Calculations on Co2Pt3Ni4 (space group C2/m) with PBEsol+DMFT yield a largest persistent d-electron local moment in the paramagnet of 1.325 Bohr magnetons, a max. d-shell μ_inst of 1.803 Bohr magnetons and a quasiparticle mass enhancement factor m*/m_b of 2.478.
Calculations on the (110) facet of orthorhombic CoPt₃Cu₂ (space group Pmm2) (film thickness 4.3 Å) with PBEsol+DMFT yield a largest persistent d-electron local moment in the paramagnet of 1.647 Bohr magnetons and a max. d-shell μ_inst of 1.901 Bohr magnetons.
Calculations on Ir_Pt in Cu3Au-type MnPt₃ (Ir doping level: 16.7%) with PBEsol+DMFT yield a largest persistent d-electron local moment in the paramagnet of 3.774 Bohr magnetons and a max. d-shell μ_inst of 3.913 Bohr magnetons.
Calculations on Mn_V⁰ in tetragonal YMnVSi₂ (space group I-4m2) (calculated in a cell of 25 atoms) with PBEsol+DMFT yield a largest persistent d-electron local moment in the paramagnet of 2.869 Bohr magnetons and a max. d-shell μ_inst of 3.179 Bohr magnetons.